Calculated properties

Task: estimate the r2SCAN result for BaRu2Ga5 (space group No. 71).
Answer: ΔEf -0.4 eV atom⁻¹

Q: What does PET-OMAD-S (machine-learned potential) give for SnSHCl (space group No. 160) (remark: doubtful: it includes the strain energy of another functional's geometry)?
A: The ΔEf is -0.1 eV atom⁻¹.

Task: estimate the r2SCAN+rVV10 result for RbCO (space group No. 139).
Answer: ΔEf -1.0 eV atom⁻¹

Q: What does r2SCAN give for Ba6Cr3O14 (space group No. 143)?
A: The ΔEf is -2.6 eV atom⁻¹.